{"formula": "twofold-coordinated N with a dangling bond (bonded to two Si) near Si3N4/Al0.25Ga0.75N interfaces on polar Al0.25Ga0.75N faces", "case": "interface 1, a-Si3N4 on the metal face of Al0.25Ga0.75N(0001), 5.4 Å into the Si3N4", "xc": "TASK", "remark": "one site in one model; the same calculation in HSE06 missed its lab check", "defect transition level (+1/0) above EV of Al0.25Ga0.75N [eV]": 0.98, "defect transition level (0/-1) above EV of Al0.25Ga0.75N [eV]": 1.48}
{"formula": "HCl/a-InGaZnO4 (coverage 6.0 nm⁻², clean starting surface)", "case": "removal of one surface atom as GaCl3(g), 1.16 nm² slab cell", "xc": "RPBE//r2SCAN+rVV10", "remark": "not checked against measurements; a rebuilt layer, which a real surface needn't reach; an upper bound; one patch of a glass that a learned potential made", "E_removal (easiest site found, any ligands from the surface) [eV]": 1.28}
{"formula": "near-interface N_O in an a-HfO2/a-In3GaZn2O8 stack", "case": "d = 0.5 Å from interface 1 into a-In3GaZn2O8, first shell 1 Ga / 1 Hf / 1 Zn", "xc": "HSE06", "remark": "one site in one model; a metastable level; the glass itself may hold the carrier; includes a wider rearrangement of the stack; not converged with the cell's size; this method missed its lab check; includes rebonding", "vertical trap level ET − EV(a-In3GaZn2O8) for charge +2 → +3 [eV]": -0.12, "reorganization energy in the final charge state, q = +2 → +3 [eV]": 1.77, "ΔQ (+3/+2) [amu^½ Å]": 31.0}
{"formula": "indium zinc oxide (amorphous, 2 In per 1 Zn)", "case": "Zn atom (bonded to 3 O and 1 H; to 4 O without the defect; 1.62 Å from the defect) at an O vacancy holding two H (charge 0; as two H on metals; the missing O was bonded to 1 In and 2 Zn; nearest metals Zn at 2.0 Å, In at 2.1 Å, Zn at 2.3 Å, In at 3.4 Å and In at 3.4 Å)", "xc": "r2SCAN", "remark": "not checked against measurements; a learned potential made the glass; with the core hole its sign may differ", "Zn 1s BE shift (initial state only) vs. mean Zn BE of the defect-free film [eV]": 1.01, "Zn 1s binding energy shift in the initial-state approximation, relative to the same atom without the defect [eV]": 0.47}
{"formula": "a free-standing (111) film of 6 cation layers cut from brookite (Pbca) TiO2", "case": "indexed on a 9.2 × 5.4 × 5.1 Å cell, bare", "xc": "r2SCAN on r2SCAN+rVV10 geometries", "remark": "not checked against measurements", "surface energy γ (mean of both faces) [J/m^2]": 1.00, "size of the vacuum-level shift from one face to the other [eV]": 0.01}
{"formula": "wurtzite BeO", "sg": "P63mc", "case": "F on O's site next to F on O's site, in its lowest form at each charge", "xc": "r2SCAN", "remark": "not checked against measurements", "lowest principal elastic dipole moment at charge 0 (positive sign: defect expands the lattice) [eV]": 3.4, "median of the three elastic dipole tensor eigenvalues for the defect with charge 0 (positive when the crystal tends to expand) [eV]": 13.7, "largest principal value of the elastic dipole tensor in charge state 0 (positive for lattice expansion) [eV]": 19.4}
{"formula": "indium gallium oxide (amorphous, 2 In per 1 Ga)", "case": "In atom (bonded to 6 O at 2.12 to 2.57 Å), quenched sample no. 4, free of defects", "xc": "LAK on r2SCAN geometries", "remark": "such values missed their lab check, which had only other elements; a learned potential made the glass", "C_Q (e²qQ/h) of ¹¹⁵In [MHz]": 186}
{"formula": "3C-silicon carbide", "sg": "F-43m, no. 216", "case": "Ag-for-Si substitution, 3C polytype, charge +1, spin 1, about C3v symmetry, nucleus: C with 4 Si at 1.89 Å, 2.92 Å from the atom with the most spin, mean of 3 alike", "xc": "HSE06", "smallest-magnitude principal component of the carbon-13 HFC tensor [MHz]": 2.85, "A(¹³C) principal value (second largest in magnitude) [MHz]": 2.90, "¹³C hyperfine principal value Azz (largest in magnitude) [MHz]": 8.14, "core polarisation term of the ¹³C isotropic HFCC [MHz]": -1.76}
{"formula": "gallium zinc oxide (amorphous, 1 Ga per 1 Zn)", "case": "Zn atom (bonded to 3 O and 1 H; to 4 O without the defect; 1.67 Å from the defect) at an O vacancy holding two H (charge 0; as two H on metals; the missing O was bonded to 2 Ga and 1 Zn; nearest metals Ga at 1.7 Å, Ga at 2.9 Å, Ga at 3.1 Å, Zn at 3.6 Å and Ga at 3.7 Å)", "xc": "r2SCAN", "remark": "such values missed their lab check; a learned potential made the glass; includes a lasting rearrangement of the glass", "⁶⁷Zn quadrupolar coupling constant C_Q [MHz]": 11.7, "EFG tensor asymmetry": 0.60}
{"formula": "(0001)-oriented AlN with three-quarters of a monolayer of fluorine atoms, referenced to the topmost aluminum layer", "case": "Cl atom (bonded to Mo; one of 2 alike) of intact adsorbed MoO2Cl2, at a coverage of 1.00/nm²", "xc": "r2SCAN ΔSCF on r2SCAN+rVV10 geometries", "remark": "not checked against measurements; the slab has an unscreened polarization field; a bond of the surface opens", "initial-state component of the Cl 2p3/2 binding energy shift with respect to Cl bound to Mo in gaseous MoO2Cl2 [eV]": 0.85}
{"formula": "atomic H on acac-precovered Mo(321) (1.8 acac/nm²)", "case": "1.67 nm² cell, acac: acetylacetonate", "xc": "rev-vdW-DF2", "remark": "this method missed its lab check on clean surfaces; the layer has a lower arrangement that the search missed; the clean surface's cell may differ in width", "adsorption energy difference from the bare surface (positive if weaker) [eV]": -0.17}
{"formula": "unpassivated, adsorbate-free Ge(001) surface, 2×1", "case": "reaction AsH2C(CH3)3(g) → AsHC(CH3)3* + H* (dissociative adsorption; AsHC(CH3)3 goes to the Ge atom and H to the Sn atom) at neighbouring atoms of two dimers in one row (bare Ge and bare Sn), in-plane supercell area 2.56 nm²", "xc": "transition-state theory on r2SCAN+rVV10", "remark": "this method missed its lab check on barriers", "log10 of the rate coefficient in s⁻¹ for crossing the barrier out of the adsorbed state at 300 °C": 6.9, "log10 of the rate coefficient in s⁻¹ for crossing the barrier out of the adsorbed state at 400 °C": 7.7, "log10 of the rate coefficient in s⁻¹ for crossing the barrier out of the adsorbed state at 500 °C": 8.4}
{"formula": "Y/Rh(110) (single adatom)", "xc": "transition-state theory on r2SCAN+rVV10 with PBEsol's prefactor", "remark": "this method missed its lab check on barriers; the slab's magnetism may be an artefact; the prefactor is assumed, and may be tenfold off", "surface exchange rate per path for the adatom at 25 °C [s⁻¹]": 4200, "surface exchange rate per path for the adatom at 100 °C [s⁻¹]": 210000, "surface exchange rate per path for the adatom at 250 °C [s⁻¹]": 1.8e+07, "surface exchange rate per path for the adatom at 400 °C [s⁻¹]": 2.1e+08}
{"formula": "HfSi2 (hafnium disilicide)", "sg": "Cmcm, no. 63", "case": "freestanding 1.3-nm-diameter nanowire oriented along the [001] direction, 30-atom Hf10Si20 repeat unit, axial transport at 300 K", "xc": "PBEsol on rescaled r2SCAN geometries", "remark": "not checked against measurements", "conductance in the ballistic limit [G₀]": 6.14, "G_ballistic/A [×10¹⁵ S/m²]": 0.361, "specific ballistic conductance (G/A) divided by its bulk value": 0.855, "electrical conductivity normalized to the bulk value for the same constant relaxation time": 0.472}
{"formula": "additional F atom in a-Ru37Ta37N26", "case": "in one cell, at the most stable site, with nearby atoms Ta 2.11, Ta 2.20, Ta 2.23, N 2.31, Ta 2.69 Å away", "xc": "r2SCAN", "remark": "a learned potential made the glass", "F Bader charge [e]": -0.80, "approximate partial volume of F [Å^3]": 8.2, "maximum atomic displacement in the host (occurring for Ta) [Å]": 0.62}
{"formula": "interstitial W in amorphous HfO2", "case": "charge +4, Fermi level at the gap centre, ⟨lowest-energy site⟩ averaged over the simulation cells", "xc": "r2SCAN", "remark": "not checked against measurements; a learned potential made the glass", "insertion energy relative to bulk W [eV]": 1.48, "solution energy (atomic W reference) [eV]": -6.45}
{"formula": "Ge (germanium)", "case": "substitutional Co atom, at the measured lattice, charge -2, spin 3/2, about Td symmetry, nucleus: Ge with 4 Ge at 2.44 to 2.46 Å, 3.97 Å from the atom with the most spin, mean of 12 alike", "xc": "DD-PBE0 on HSE06 geometries", "remark": "the isotropic part lacks core polarization", "⁷³Ge isotropic HF parameter a [MHz]": -4.92, "anisotropic ⁷³Ge hyperfine coupling constant b (A∥ = a + 2b) [MHz]": -0.29}
{"formula": "VN (vanadium nitride)", "sg": "P-6m2, no. 187", "case": "diffusion of interstitial Cr", "xc": "r2SCAN", "QTAIM (Bader) net atomic charge of Cr at the saddle point [e]": 0.81, "magnetic moment of Cr at the transition state [Bohr magnetons]": 0.37, "defect relaxation volume in the saddle-point configuration [Å^3]": 17.4, "d_min(Cr-N) at the TS [Å]": 1.75, "d_min(Cr-V) at the TS [Å]": 1.76}
{"formula": "pristine (001) facet of m-HfO2", "case": "F atom (bonded to Si) of intact adsorbed SiF4, at a coverage of 0.95/nm²", "xc": "PBEsol ΔSCF on r2SCAN+rVV10 geometries", "remark": "not checked against measurements; the surface is metastable, as it has a lower form; at best metastable, as a reacted form is lower; a bond of the surface opens", "F 1s core-level shift (CLS) from the line of F bound to Si in gas-phase SiF4 [eV]": -1.79}
{"formula": "RuO(chd) adsorbed on Ru(10-15) precovered with 11.8 O per nm²", "case": "1.35 nm² cell, chd: 1,3-cyclohexadiene", "xc": "rev-vdW-DF2", "remark": "the layer rearranges into a higher form than its reference, and a lower one may exist; an adsorbed state may be short-lived; the search may have missed a lower arrangement of the layer", "Bader net charge Q_ads [e]": -0.09, "work function change upon adsorption, ΔΦ [eV]": -0.96, "largest harmonic frequency of the adsorbed species [1/cm]": 3119}
{"formula": "saddle point for acidic hydrolysis of the Sn-O bond in Sn(OH)3-OSn(OH)3, a cluster model of SnO2, by H3O⁺ in water", "case": "4 further explicit waters, etchant at 1 mol/L, hydrolysis; at this point: Sn-O breaks and 2 H transfers", "xc": "B3LYP-D4/C-PCM", "length of the Sn–O bond to the leaving group [Å]": 2.498, "imaginary frequency magnitude [1/cm]": 649}
{"formula": "zinc-blende Si0.5Ge0.5", "case": "Pt-for-Si substitution, an ordered alloy, charge +2, atom: Si with 4 Ge at 2.39 to 2.42 Å, 4.0 Å from the defect", "xc": "PBEsol ΔSCF on r2SCAN geometries", "remark": "such values missed their lab check; one k-point can split like atoms by about 0.3 eV; the frozen core may make Si's shifts 10 to 20% too large; less sure, as charge may have moved towards the hole", "Si 2p XPS chemical shift relative to the defect-free host [eV]": 0.37}
{"formula": "CH3CHO/NiAl(100) (Al-terminated)", "xc": "detailed balance with unit sticking on RPBE//rev-vdW-DF2", "remark": "the same calculation in rev-vdW-DF2 missed its lab check on binding energies", "log10 k_des (s⁻¹) at 200 °C": 1.3, "log10 k_des (s⁻¹) at 300 °C": 4.2, "log10 k_des (s⁻¹) at 400 °C": 6.2}
{"formula": "a single Pd adatom at a B step (with a triangular microfacet) of Cu(111)", "xc": "transition-state theory on RPBE with r2SCAN+rVV10's prefactor", "remark": "the same calculation in r2SCAN+rVV10 missed its lab check on barriers; the prefactor is assumed, and may be tenfold off; only a scale, as the barrier is under 3 kT", "step-down rate per path via exchange with a step-edge atom at 250 °C [s⁻¹]": 1.3e+11, "step-down rate per path via exchange with a step-edge atom at 400 °C [s⁻¹]": 2.3e+11}
{"formula": "Si2Cl6* → 2SiCl3* step on Si-terminated Mo3Si(110) + 17.7 Mo/nm²", "case": "slab cell with a surface area of 1.35 nm²", "xc": "r2SCAN+rVV10//rev-vdW-DF2", "remark": "the same calculation in rev-vdW-DF2 missed its lab check on clean surfaces' barriers; only an estimate, as no saddle converged; a reactant or product has no intact minimum; the clean surface's value is doubtful; it binds differently on the clean surface", "change in apparent activation energy relative to the clean surface, both measured from the gas phase [eV]": -1.48}
{"formula": "Si2CN4 (silicon carbodiimide nitride)", "sg": "Aea2, no. 41", "case": "Cr-for-C substitution, Δμ_Cr = -1.75 eV, Δμ_C = 0 eV, relative to the elemental phases", "xc": "r2SCAN with HSE06 band edges", "remark": "the host itself is unstable; the chemical potentials are unsure; not converged with the cell's size; not checked against measurements", "formation energy E_f of the defect with charge +2 for a Fermi level at the top of the valence band [eV]": 1.50, "formation energy E_f of the defect with charge +1 for a Fermi level at the top of the valence band [eV]": 2.08, "formation energy E_f of the defect with charge 0 for a Fermi level at the top of the valence band [eV]": 4.09, "formation energy E_f of the defect with charge -1 for a Fermi level at the top of the valence band [eV]": 7.76, "formation energy E_f of the defect with charge -2 for a Fermi level at the top of the valence band [eV]": 11.96, "defect formation energy with EF halfway between the VBM and CBM [eV]": 4.09}
{"formula": "YAG (Y3Al5O12)", "sg": "Ia-3d", "case": "vanadium (V, which isn't a vacancy) on Y's site", "xc": "DD-RSH-CAM", "remark": "a charge may not be stable; the carriers may be the host's own; this method missed its lab check", "lowest stable charge state [e]": -2}
{"formula": "wurtzite ZnO with Na on 8.33% of the cation sites and compensating vacancies on 4.17% of the O sites", "case": "zero pressure, one Zn44Na4O46 SQS", "xc": "PBEsol", "remark": "not checked against measurements", "a-axis length [Å]": 3.263, "unit-cell parameter c [Å]": 5.256}
{"formula": "amorphous In-Ga oxide (In:Ga = 1:2)", "case": "Ga atom (bonded to 4 O; to 5 O without the defect; 2.58 Å from the defect) at an O vacancy (charge +2; the missing O was bonded to 1 In and 2 Ga; nearest metals In at 2.4 Å, Ga at 2.5 Å, Ga at 2.6 Å, Ga at 2.8 Å and Ga at 3.2 Å)", "xc": "HSE06 on r2SCAN geometries", "remark": "such values missed their lab check; a learned potential made the glass; includes a lasting rearrangement of the glass; the sign means little, as η is near 1", "⁷¹Ga NMR quadrupolar coupling parameter C_Q [MHz]": -26.4}
{"formula": "wurtzite-type GaN with zinc substituted on 16.7% and zirconium on 16.7% of the cation sites", "case": "(0001) film, εxx = εyy = 0%, single SQS cell (Ga32Zn8Zr8N48), lowest unconstrained switching pathway found, 48 f.u. switched", "xc": "HSE06 on r2SCAN+rVV10 geometries", "calculated energy band gap (at the transition state) [eV]": 2.60}
{"formula": "gaseous AsO2Cl", "case": "name: chlorodioxoarsenic", "xc": "binary-encounter-Bethe (BEB) theory on G0W0 levels//ωB97X-D3(BJ)", "remark": "not checked against measurements", "total cross section for ionization by electron impact at 15 eV [Å²]": 0.618, "total cross section for ionization by electron impact at 20 eV [Å²]": 2.58, "total cross section for ionization by electron impact at 30 eV [Å²]": 5.50, "total cross section for ionization by electron impact at 50 eV [Å²]": 8.22, "total cross section for ionization by electron impact at 70 eV [Å²]": 8.99, "total cross section for ionization by electron impact at 100 eV [Å²]": 8.98}
{"formula": "ZrC (zirconium carbide)", "sg": "Fm-3m, no. 225", "case": "Os in solid solution, chemical-potential range limited by precipitation of the pure elements or by vacancies forming spontaneously, without other compounds as competing phases", "xc": "RPBE on r2SCAN geometries", "remark": "not checked against measurements", "Q_int (equilibrium, Zr-rich, from the most stable site) [eV]": 5.69, "Q_int (equilibrium, C-rich, from the most stable site) [eV]": 6.57}